With DD-PBE0 on HSE06 geometries, we obtain for a nearest-neighbor Li_Al–V_N pair in AlN (charge 0, spin 1/2, about Cs symmetry, nucleus: Al with 4 N at 1.88 to 1.91 Å, 3.0 Å from the atom with the most spin, mean of 2 alike) a ²⁷Al nuclear quadrupole coupling constant (NQCC) of -2.51 MHz and a spin-up minus spin-down electron count in the atom's Voronoi cell of 0.003 electrons.
With r2SCAN on HSE06 geometries, we obtain for a nearest-neighbor Ca_Al–H_i pair in α-Al2O3 [R-3c] (charge +1, spin 1/2, about C1 symmetry, nucleus: Al with 6 O at 1.79 to 2.24 Å, 2.24 Å from the atom with the most spin) a ²⁷Al nuclear quadrupole coupling constant (NQCC) of -7.58 MHz and a spin-up minus spin-down electron count in the atom's Voronoi cell of -0.005 electrons.